optB88-vdW run on KZnAuSe2 [Cmme, orthorhombic] finished: electron band mass = 0.28 m_e
EV93 run on LuScCu2O4 [P-3m1] finished: electron band mass = 1.04 m_e
PBEsol+D3(BJ) run on Ca2MgB2O6 [C2/m, monoclinic] finished: electron band mass = 0.84 m_e
rMS-RPBEl run on Lu3AgO6 [P2/m] finished: electron band mass = 0.94 m_e
HSE06 run on CoAsS4 [C2/m, monoclinic] finished: electron band mass = 1.06 m_e
HISS run on SrLa2HfO6 [R3, rhombohedral] finished: electron band mass = 0.53 m_e
AM05 run on CdGaAlSSe3 [P1, triclinic] finished: electron band mass = 0.19 m_e
r2SCAN run on Ca6SiGeO2 [Fm-3m, cubic] (remark: doubtful: the gap is so narrow that the bands may be inverted) finished: electron band mass = 0.05 m_e
WC run on LuMgNO [P4/mmm] finished: electron band mass = 0.18 m_e
PBEsol run on Na2AcLaSe4 [P2/m] (remark: doubtful) finished: electron band mass = 0.55 m_e
r2SCAN+D4 run on Cd5HgTe6 [P3m1, trigonal] finished: electron band mass = 0.07 m_e
TASK run on KZnHgGaSe4 [I-4, tetragonal] finished: electron band mass = 0.22 m_e
optB88-vdW run on Sr2Ca2Pb2P2BiSb [Cm, monoclinic] (remark: doubtful) finished: electron band mass = 0.39 m_e
MVS run on LiYPdGe [F-43m, cubic] finished: electron band mass = 0.39 m_e
WC run on La2LuAlO6 [P21/c, monoclinic] (remark: doubtful) finished: electron band mass = 2.29 m_e
rMS-RPBEl run on Cs2Rb2AuIBr2 [Cmmm] finished: electron band mass = 0.76 m_e
HSE12s run on Rb2KAu3Bi2 [R-3m, rhombohedral] finished: electron band mass = 0.37 m_e
r2SCAN run on K2CaMgAs2 [P-4m2] finished: electron band mass = 0.20 m_e
r2SCAN run on Sr2YAlAg2Se6 [Cm, monoclinic] finished: electron band mass = 0.46 m_e
PBEsol run on SrZrF6 [Fm-3m, cubic] (remark: doubtful) finished: electron band mass = 3.11 m_e
rVV10 run on Pb2TeCl2 [R-3m] finished: electron band mass = 0.23 m_e
WC run on SrTe3 [P4/mbm, tetragonal] finished: electron band mass = 0.15 m_e
PBEsol run on BaBO3 [P1, triclinic] finished: electron band mass = 0.93 m_e
OFR2 run on Ag2Zn2TeO6 [C2/m, monoclinic] finished: electron band mass = 0.47 m_e